Calculated properties

- hexagonal InGaO3 (P63/mmc): DD-RSH-CAM calculated DD-RSH-CAM band gap 4.69 eV [measured: InGaO3 (β-Ga2O3 type, C2/m): band gap = 3.3 eV (approximate)]
- Ba₅Nb₂O₁₁ (No. 15): DD-RSH-CAM calculated DD-RSH-CAM band gap 5.62 eV
- SrZrO3 (Pnma): DD-RSH-CAM calculated DD-RSH-CAM band gap 6.61 eV
- AlPO₄ (No. 4): DD-RSH-CAM calculated DD-RSH-CAM band gap 11.11 eV [measured: AlPO4 (phase not stated): optical gap = 8.1 eV]